Calculated properties

At the hybrid DFT (HSE06) level, GaAuMg2Se4 (space group I-42m) shows a V/N of 25.5 Å^3/atom.

At the r²SCAN+D3(BJ) level, Cd3HgSe4 (space group P-43m) shows a V/N of 28.5 Å^3/atom.